Simulation summary

* Sc3RhIn3Si2 (P-62m): BEEF-vdW (remark: doubtful) DOS within ~0.2 eV of E_F 0.371 states/eV per atom